DFT results

Task: estimate the r2SCAN+rVV10//rev-vdW-DF2 result for the Langmuir–Hinshelwood step CH* + O* → C* + OH* on Ir(211) (remark: the same calculation in rev-vdW-DF2 missed its lab check).
Answer: transition-state energy relative to the separately adsorbed reactants 1.31 eV

Task: estimate the optB88-vdW//rev-vdW-DF2 result for the reaction CH2NC* + O* → CHNC* + OH* on Mo(111) (remark: the same calculation in rev-vdW-DF2 missed its lab check).
Answer: transition-state energy relative to the separately adsorbed reactants 1.08 eV

Q: What does rev-vdW-DF2 give for the reaction Co(tmeda)Cl2* + Si* → Co(tmeda)Cl* + SiCl* on Si-terminated CoSi2(111) (tmeda: tetramethylethylenediamine) (remark: this method missed its lab check; only an estimate, as no saddle converged)?
A: The transition-state energy relative to the separately adsorbed reactants is 0.21 eV.

Task: estimate the optB88-vdW//rev-vdW-DF2 result for the CH3C(CH)CH2 + O → CH3C(CH)CH + OH reaction with all species adsorbed on W(110) (remark: the same calculation in rev-vdW-DF2 missed its lab check).
Answer: transition-state energy relative to the separately adsorbed reactants 1.31 eV

Task: estimate the optB88-vdW//rev-vdW-DF2 result for the reaction Rh(Cp)* + O* → Rh* + cyclo[CH(O)CHCHCHCH]* on Rh(211) (remark: the same calculation in rev-vdW-DF2 missed its lab check; the saddle is only one stage's, and another may be higher; a much lower path may exist; DFT didn't follow the whole path).
Answer: transition-state energy relative to the separately adsorbed reactants 2.24 eV

Q: What does RPBE//rev-vdW-DF2 give for the reaction Hf(N(CH3)2)N* + H* → HfN* + HN(CH3)2* on Hf/N-terminated HfN(100) (remark: the program warned about an electronic state; the saddle is only one stage's, and another may be higher; DFT didn't follow the whole path)?
A: The transition-state energy relative to the separately adsorbed reactants is 1.62 eV.

Task: estimate the RPBE//rev-vdW-DF2 result for the surface reaction TiBr4(ads) + AlCl2(ads) → AlBrCl2(ads) + TiBr3(ads) on Al-terminated Al3Ti(110) (remark: the program warned about an electronic state).
Answer: transition-state energy relative to the separately adsorbed reactants 0.35 eV

Q: What does rev-vdW-DF2 give for cyclo[C(CH(CH2)2)CCHC(CH3)(O)CCH]* + O* → cyclo[C(CH(CH)(CH2))CCHC(CH3)(O)CCH]* + OH* on Ru(10-15) (remark: this method missed its lab check)?
A: The transition-state energy relative to the separately adsorbed reactants is 1.59 eV.

Task: estimate the r2SCAN+rVV10//rev-vdW-DF2 result for Mo(NH2)F3* + H* → Mo(NH2)F2* + HF* on the Mo/N-terminated β-Mo2N(001) surface (remark: the same calculation in rev-vdW-DF2 missed its lab check; may include the slab's own magnetism).
Answer: transition-state energy relative to the separately adsorbed reactants 2.42 eV

Q: What does rev-vdW-DF2 give for the reaction H2O* + Cl* → HCl* + OH* on the Al/Sc-terminated Al3Sc(111) surface (remark: this method missed its lab check)?
A: The transition-state energy relative to the separately adsorbed reactants is 0.85 eV.

Task: estimate the r2SCAN+rVV10//rev-vdW-DF2 result for the Langmuir–Hinshelwood reaction between Al(CH3CH(CH2)CH3)2* and Ti(CH3)Cl3* giving Al(CH3CH(CH2)CH3)2Cl* and Ti(CH3)Cl2* on an Al-terminated γ-TiAl(110) slab (remark: the same calculation in rev-vdW-DF2 missed its lab check; only an estimate, as no saddle converged; the slab's lower magnetic state isn't used).
Answer: transition-state energy relative to the separately adsorbed reactants 0.55 eV

Q: What does optB88-vdW//rev-vdW-DF2 give for the reaction CH3CC* + O* → CH2CC* + OH* on Ni(111) (remark: the same calculation in rev-vdW-DF2 missed its lab check)?
A: The transition-state energy relative to the separately adsorbed reactants is 1.24 eV.

Task: estimate the optB88-vdW//rev-vdW-DF2 result for the reaction Ni(EtCp)2* + H* → Ni(EtCp)* + EtCpH* on Ni-terminated δ-Ni2Si(100) (axes b < a < c) (EtCpH: 1-ethylcyclopentadiene) (remark: the same calculation in rev-vdW-DF2 missed its lab check; the path may rise further; only an estimate, as no saddle converged).
Answer: transition-state energy relative to the separately adsorbed reactants 1.03 eV

Q: What does r2SCAN+rVV10//rev-vdW-DF2 give for the reaction HI* + O* → OH* + I* on Co/Si-terminated CoSi(100) (remark: the same calculation in rev-vdW-DF2 missed its lab check; the energy of spin polarization is rev-vdW-DF2's; the slab's lower magnetic state isn't used)?
A: The transition-state energy relative to the separately adsorbed reactants is 0.28 eV.

Task: estimate the RPBE//rev-vdW-DF2 result for the reaction Ni(tmeda)Cl* + AlH(CH3)2Cl* → NiH(tmeda)Cl* + Al(CH3)2Cl* on Al/Ni-terminated NiAl(110) (tmeda: tetramethylethylenediamine) (remark: an earlier saddle may be higher; further bonds break past the saddle).
Answer: transition-state energy relative to the separately adsorbed reactants 0.35 eV

Q: What does RPBE//rev-vdW-DF2 give for the reaction SiCH3* + H* → CH4* + Si* on Si-terminated MnP-type RhSi(011) (axes b < a < c)?
A: The transition-state energy relative to the separately adsorbed reactants is 1.93 eV.

Q: What does RPBE//rev-vdW-DF2 give for the reaction of adsorbed Al(N(CH3)2)2 with adsorbed RhF6 to give adsorbed Al(N(CH3)2)2F and RhF5 on the Al/Rh-terminated (110) surface of RhAl (remark: the path may rise further; a lower minimum lies just before the saddle; only an estimate, as no saddle converged; further bonds break past the saddle; the top lies below the separated reactants or products)?
A: The transition-state energy relative to the separately adsorbed reactants is -0.44 eV.

Task: estimate the rev-vdW-DF2 result for the reaction NH3* + Br* → NH2* + HBr* on Si-terminated TaSi2(10-12) (remark: this method missed its lab check).
Answer: transition-state energy relative to the separately adsorbed reactants 1.40 eV

Task: estimate the r2SCAN+rVV10//rev-vdW-DF2 result for the reaction Ru(acac)3* + H* → Ru(acac)2* + Hacac* on Al-terminated RuAl(100) (Hacac: acetylacetone (enol), acac: acetylacetonate) (remark: the same calculation in rev-vdW-DF2 missed its lab check; the path may rise further; only an estimate, as no saddle converged; the top lies below the separated reactants or products).
Answer: transition-state energy relative to the separately adsorbed reactants -0.05 eV

Q: What does r2SCAN+rVV10//rev-vdW-DF2 give for HF* + O* → OH* + F* on an Si-terminated tetragonal-phase WSi2(112) slab (remark: the same calculation in rev-vdW-DF2 missed its lab check; the surface itself rearranges; a lower minimum lies just before the saddle; the saddle is mainly another motion than the bond's breaking; the top lies below the separated reactants or products)?
A: The transition-state energy relative to the separately adsorbed reactants is -0.18 eV.

Q: What does r2SCAN+rVV10//rev-vdW-DF2 give for the reaction Si2H6* + F* → SiH3SiH2* + HF* on Si-terminated C49-TiSi2(021) (axes a < c < b) (remark: the same calculation in rev-vdW-DF2 missed its lab check; a lower path, on which other bonds change too, may exist)?
A: The transition-state energy relative to the separately adsorbed reactants is 1.41 eV.

Q: What does r2SCAN+rVV10//rev-vdW-DF2 give for the reaction MoI4* + SiCl3* → MoI3* + SiCl3I* on Si-terminated hexagonal MoSi2(10-11) (remark: the same calculation in rev-vdW-DF2 missed its lab check; the surface itself rearranges; close to its periodic image, so may depend on the cell's size; only an estimate, as no saddle converged; further bonds break past the saddle)?
A: The transition-state energy relative to the separately adsorbed reactants is 0.64 eV.

Q: What does rev-vdW-DF2 give for the reaction TiNBr3* + H* → TiNBr2* + HBr* on the N/Ti-terminated TiN(100) surface (remark: this method missed its lab check; freeing the products takes more than this barrier; only an estimate, as no saddle converged; a reactant or product has no intact minimum)?
A: The transition-state energy relative to the separately adsorbed reactants is 1.33 eV.

Task: estimate the optB88-vdW//rev-vdW-DF2 result for TaCl2(a) + H(a) → TaCl(a) + HCl(a) on an ε-TaN(10-11) slab terminated by N atoms (remark: the same calculation in rev-vdW-DF2 missed its lab check; freeing the products takes more than this barrier; probably too high; only an estimate, as no saddle converged; a reactant or product has no intact minimum).
Answer: transition-state energy relative to the separately adsorbed reactants 2.96 eV